{"formula": "Cu₂LaP₂", "sg": "P3̄m1, No. 164", "xc": "DFT (PBEsol)", "remark": "without LO-TO splitting", "ω_max(Γ) [cm-1]": 324}
{"formula": "PbSrCl₄", "sg": "R3̄m, No. 166", "case": "1:1 superlattice", "xc": "DFT-LDA", "Voigt–Reuss–Hill shear modulus [GPa]": 14.90, "aggregate Young's modulus Y (VRH) [GPa]": 40.57, "Poisson's ratio (Voigt–Reuss–Hill average)": 0.361, "polycrystalline longitudinal sound velocity [km s⁻¹]": 3.890, "polycrystalline shear wave velocity [km s⁻¹]": 1.814, "elastic-constant Debye temperature T_D [K]": 203.5}
{"formula": "Rh₃As₂", "sg": "P3̄m1, No. 164", "xc": "PBEsol+DMFT", "largest local d moment surviving at long times in the paramagnet [μ_B]": 0.153, "maximum equal-time d-shell moment [μ_B]": 1.222, "effective mass enhancement": 1.152}
{"formula": "InSc₂YN₄", "sg": "P4mm, No. 99", "case": "+0.75% (001) biaxial strain", "xc": "r2SCAN meta-GGA", "strain perpendicular to the (001) plane [%]": -0.556}